gas-phase ion-pair formation e⁻ + SnCl3(StBu) → SnCl3⁻ + StBu⁺ (rearranged) + e⁻ | B2GP-PLYP-D3(BJ)//ωB97X-D3(BJ) (remark: not checked against measurements) | thermochemical threshold energy at 0 K 5.11 eV
the gas-phase dissociative ionization e⁻ + PH(tBu) → P(tBu)⁺ (rearranged) + H + 2 e⁻ | CCSD(T)//ωB97X-D3(BJ) (remark: not checked against measurements) | thermochemical threshold energy at 0 K 10.56 eV
reaction Ni(acac)2* → Ni(CH3C(O)CC(CH3)O)(acac)* + H* on Al/Ni-terminated NiAl(110) precovered with 7.3 CH3 per nm², 1.64 nm² cell, acac: acetylacetonate | rev-vdW-DF2 (remark: this method missed its lab check on clean surfaces' barriers; it binds differently on the clean surface) | energy of the transition state less that on the clean surface, both relative to the gas 1.23 eV
clean (001) face of TiSi2 in the C54 structure, Cl atom (in Cl2Si2; bonded to Si; one of 2 alike) of reacted Si2Cl6 (split into Cl2Si2 (on Si and Ti), 3 × Cl (on Ti) and Cl (on Si and Ti)), 0.64 nm⁻² coverage | RPBE ΔSCF on r²SCAN+rVV10 geometries (remark: not checked against measurements; the thin slab distorts; the surface is metastable, as it has a lower form; other products may be lower) | core-level Cl 2p3/2 binding-energy shift (relative to Cl bonded to Si in gaseous Si2Cl6, after adding the adsorbate-free surface's work function) -3.88 eV
anti-aligned SnSe2-on-ZrSe2 bilayer in the AbC BaC registry, stacking listed bottom to top, anions in uppercase, layers strained to a common in-plane lattice constant | rev-vdW-DF2 (remark: not checked against measurements) | electrostatic potential step (vacuum above minus below) -63.4 mV | interlayer shear mode of rigid layers 11.8 cm-1 | interlayer breathing mode of rigid layers 29.1 cm-1
GaN(0001) with 0.75 F per top-layer Ga atom, surface Ga atom (bonded to F and 3 N; 1.7 Å below the surface's top heavy atom; one of 3 alike) | HSE06 ΔSCF on r²SCAN+rVV10 geometries (remark: its lab check passed, but had no case like this; the slab has an unscreened polarization field; the slab's own field lowers the top's lines by roughly 0.2 eV against the substrate's) | core-level Ga 2p3/2 binding-energy shift (relative to the substrate's own line) -0.06 eV
OH-terminated amorphous SiO2 (4.1 OH nm⁻²), band of the umbrella of CH3 bonded to Si (2 modes per cell) at the reacting site after the step O-H* + SiMe3Cl → O-SiMe2Cl* + CH4, simulation cell of 1.5 nm² | r²SCAN+rVV10 (remark: such values missed their lab check in r2SCAN+rVV10; one small patch, and a learned potential made the glass; the product may have lower forms) | harmonic wavenumber (intensity-weighted mean) 1278 cm-1 | harmonic wavenumber with D in place of H 1019 cm-1
monoclinic ZrO2, oxygen self-interstitial paired with hydrogen at an interstitial site, charge -1, C1 symmetry, local vibrational mode: the 2nd highest of 3, a bend or wag of H across its bond to O | HSE06 at r²SCAN's lattice | harmonic wavenumber 1008 cm-1
Al cluster with 3 atoms on Ta(110), lowest-energy structure found, unreacted with the surface | PBEsol (remark: the same calculation in r2SCAN+rVV10 missed its lab check) | binding energy per atom against isolated adatoms (positive if bound) 0.28 eV | energy to detach one atom as an isolated adatom 0.47 eV | energy per atom relative to the bulk metal -0.35 eV | binding energy per atom against free atoms (positive if bound) 4.16 eV
c-CH2CH2CHCHCH on RhAl(110) with mixed Al/Rh termination | rev-vdW-DF2 | shortest bond from adsorbate C to surface Rh 2.20 Å | longest C-C bond length within the adsorbate 1.56 Å
α-quartz GeO2 in #152, germanium monovacancy, charge -3, spin 1/2, about C1 symmetry, nucleus: Ge with 4 O at 1.73 to 1.77 Å, 1.77 Å from the atom with the most spin | PBEsol on HSE06 geometries (remark: this charge is never the stable one; another electronic state than HSE06's) | quadrupole coupling eQVzz/h of ⁷³Ge 15.5 MHz | net spin on the atom (in its Voronoi cell) -0.005 electrons
RuTi in #221, cobalt dopant on a ruthenium site | RPBE on r²SCAN geometries | magnetic moment of Co 1.00 μB
H interstitial near the Al2O3/GaN(0001) interface, interface 2: Al2O3 on the (000-1) N-terminated face of GaN, site 5.1 Å into the GaN, bonded to 1 N at q = +1, to 3 Ga at q = -1 | r²SCAN (remark: one site in one model; the same calculation in HSE06 missed its lab check) | transition level above valence band of GaN (+1/-1) 2.32 eV
TiN(111) with a mixed O/OH termination (O:OH = 2:1) filling all sites of the next N layer, Hf atom (bonded to 4 O, and to O of the surface) of intact adsorbed Hf(OMe)4, 1.08 nm⁻² coverage | PBEsol ΔSCF on r²SCAN+rVV10 geometries (remark: its lab check passed, but had no case like this; an idealized termination; its calibration, in a metal, may not carry over; the hole is probably overscreened in this small cell; less sure for a transition metal in a compound) | core-level Hf 4f7/2 binding energy (from the Fermi level, calibrated to one measured line) 16.62 eV
zinc-blende Al0.75Sc0.25N co-doped with 2.08% Mg on the cation sublattice and 2.08% O on the anion sublattice, zero stress, one Al35Sc12MgN47O special quasirandom structure (SQS) | LDA (remark: not checked against measurements) | lattice constant a 4.462 Å
an isolated pair of neutral Sr and Pt atoms, lowest electronic state found | scalar-relativistic r²SCAN | highest occupied orbital energy (1.4 Å apart) -3.19 eV | highest occupied orbital energy (1.5 Å apart) -3.25 eV | highest occupied orbital energy (1.6 Å apart) -3.35 eV | highest occupied orbital energy (1.8 Å apart) -3.64 eV | highest occupied orbital energy (2 Å apart) -3.96 eV | highest occupied orbital energy (2.2 Å apart) -4.17 eV
bare RuAl(110), surface Ru atom (bonded to 6 Al and 4 Ru, and to Al of the adsorbate; level with the adsorbate-free surface's top heavy atom) beside intact adsorbed AlHMe2, coverage 1.00 per nm² | PBEsol ΔSCF on r²SCAN+rVV10 geometries (remark: its lab check passed, but had no case like this; partly dissociated, with a bond stretched by over 18%; its calibration, in a metal, may not carry over; at best metastable, as a reacted form is lower) | core-level Ru 3d5/2 binding energy (from the Fermi level, calibrated to one measured line) 278.56 eV
CuSe in #63, structure optimized with r2SCAN, axes chosen so that c > b > a | HSE06 | ballistic conductance per area (across the (001) plane) 0.127 ×10¹⁵ S/m² | ballistic conductance per area (across the (100) plane) 0.400 ×10¹⁵ S/m² | ballistic conductance per area (across the (010) plane) 0.365 ×10¹⁵ S/m² | ballistic conductance per area (across the (110) plane) 0.384 ×10¹⁵ S/m² | ballistic conductance per area (across the (101) plane) 0.392 ×10¹⁵ S/m² | ballistic conductance per area (across the (011) plane) 0.340 ×10¹⁵ S/m²
CCHCC_ads on copper (111) | optB88-vdW//rev-vdW-DF2 (remark: the same calculation in rev-vdW-DF2 missed its lab check) | formation energy (against CH4(g) and H2(g)) 7.98 eV
O-transfer step from adsorbed MoOCl to the Mo(111) surface, MoOCl* → MoCl* + O* | RPBE//rev-vdW-DF2 (remark: this method puts whole depositions too far uphill) | reaction energy (each species adsorbed separately) 0.21 eV
polar orthorhombic (Pca21) ZrO2 with Ge on 6.25% of the cation sites, (001)-oriented film, ε = -2% (biaxial), one Zr30Ge2O64 special quasirandom structure, monodomain, x1 along the long cell axis, x3 along P referenced to fluorite | r²SCAN+rVV10 (remark: not checked against measurements) | elastic constant C44 86 GPa | elastic constant C55 85 GPa | elastic constant C66 130 GPa
Si-terminated IrSi(011) surface with adsorbed P atoms (lattice axes b < a < c), A = 1.57 nm² | optB88-vdW//rev-vdW-DF2 (remark: not checked against measurements; lies above a mixture of thinner and denser layers in rev-vdW-DF2) | mean formation energy per adsorbate (2.5 per nm², against PH3(g) and H2(g)) -0.69 eV | mean formation energy per adsorbate (12.7 per nm², against PH3(g) and H2(g)) -0.65 eV
interfacial H at coincident Cu(111)/3C-SiC(-1-1-1) (C-terminated), most stable site, solute coverage 1 atom per 0.72 nm², 13:9 coincidence cell, 13.9° rotation, SiC strained -1.4% and -1.4% | r²SCAN (remark: an idealized interface, with no sites tried inside the SiC) | shortest H-C distance from the solute 1.10 Å | Bader charge of the H solute 0.00 e | Voronoi volume of the H solute 11.3 Å³
gaseous Mo(cod), name: (1,5-cyclooctadiene)molybdenum | B2GP-PLYP-D3(BJ)//ωB97X-D3(BJ) (remark: not checked against measurements) | vertical ionization energy 6.24 eV | vertical electron affinity 0.42 eV